Computed values

The O_i–Ti_In complex in bixbyite indium(III) oxide (charge -1, C1 symmetry, local vibrational mode: the highest of 4) was studied in RPBE at r2SCAN's lattice (remark: its lab check passed, but had no case like this), where its harmonic vibrational frequency equals 787 cm^-1.
Within PBEsol, the band of the O-H stretch of OH bonded to Si (3 modes per cell) at the reacting site before the step O-H* + SiMe3(NMe2) → O-SiMe3* + HNMe2 on Si0.5Ge0.5(100), with OH on each dimer's Si and H on its Ge, on alternate sides of the row (in-plane cell area of 1.2 nm²) (remark: one random arrangement of the alloy) is found to have a harmonic band position averaged over modes with intensities as weights of 3692 cm^-1.
The Ta_W–N_S complex in tungstenite (tungsten disulphide) (P6_3/mmc, hexagonal) (2H polytype, at the measured lattice, charge 0, Cs symmetry, local vibrational mode: the 3rd highest of 4) was studied in PBEsol, where its harmonic vibrational frequency equals 585 cm^-1.
Within rev-vdW-DF2, the band of the antisymmetric Si-C stretch of CH3 bonded to Si (mixed with the rock of CH3 bonded to Si; one mode per cell) at the reacting site after the step SiMe3Cl → SiMe3* + Cl* on adsorbate-free (0001) surface of the α polymorph of Al2O3 (in-plane cell area of 1.4 nm²) (remark: such values missed their lab check in r2SCAN+rVV10; other bonds also changed, which the equation doesn't show; the product may have lower forms) is found to have a harmonic frequency of 678 cm^-1.
The band of the symmetric C-H stretch of CH3 bonded to Ga (mixed with the symmetric C-H stretch of CH3 bonded to Si; 2 modes per cell) at the reacting site after the step Ga(CH3)3(g) → Ga(CH3)2* + CH3* (at two bonded surface atoms (bare Si and bare Si)) on H/Si(110) (H-capped everywhere but the reacting site) (in-plane cell area of 1.3 nm²) was studied in rev-vdW-DF2 (remark: the product may have lower forms), where its harmonic band position averaged over modes with intensities as weights equals 2937 cm^-1.
The band of the umbrella of CH3 bonded to Al (one mode per cell) at the reacting site after the step AlMe2* → AlMe* + Me* (earlier: AlMe3 monomer dissociates at its bond to Me) on adsorbate-free amorphous InGaZnO4 (in-plane cell area of 1.2 nm²) was studied in r2SCAN+rVV10 (remark: such values missed their lab check in r2SCAN+rVV10; one small patch, and a learned potential made the glass; the product may have lower forms), where its harmonic frequency equals 1204 cm^-1.
Within RPBE at r2SCAN's lattice, the H_i–V_In complex in CuAu-I ordered In0.5Ga0.5As (In and Ga in alternate (001) planes (the real alloy is mostly random), charge -2, Cs symmetry, local vibrational mode: the 2nd highest of 3, a bend or wag of H across its bond to As) is found to have a harmonic wavenumber for a supercell of 64 lattice sites with single-k-point sampling of 550 cm^-1.
Within PBEsol, the band of the S-H stretch of hydrogen-bonded SH2 bonded to Zn (the higher in wavenumber of 2 such; one mode per cell) on cubic (zinc-blende) ZnS(110) with H2S adsorbed two-thirds molecularly and one-third dissociatively as SH and H, at one molecule per surface Zn site (in-plane cell area of 1.2 nm²) is found to have a harmonic frequency of 2075 cm^-1.